Q: What does r2SCAN on r2SCAN+rVV10 geometries give for a vacuum-separated Hf<sub>0.5</sub>Zr<sub>0.5</sub>O<sub>2</sub> (-111) slab containing 6 cation layers and constructed from the monoclinic structure (space group P21/c) (Hf and Zr in alternate planes, bare, doped with 2 In for Hf and 1 O vacancy per 44 Å² cell, dopants in the outermost cation layer) (remark: not checked against measurements)?
A: The energy of solution per In ion, bixbyite In<sub>2</sub>O<sub>3</sub> taken up, monoclinic HfO<sub>2</sub> given off is 0.115 eV per In and the change in the vacuum level difference across the slab relative to the undoped slab (surface closer to the dopants minus surface farther away) is -0.57 eV.

Q: What does rev-vdW-DF2 give for an ordered monolayer of the aminosilane C16H37NSi (O-H* + R-SiMe2(NMe2) → O-SiMe2R* + HNMe2, R = dodecyl) on α-quartz SiO2(10-10) with 7.6 vicinal silanols per nm² (2.55 molecules per nm², 2 per cell)?
A: The n(gauche) for the tail bonds is 1 per cell, the average number of bonds to the surface is 1 per molecule and the average Si–O bond length (molecule–surface) is 1.71 angstrom.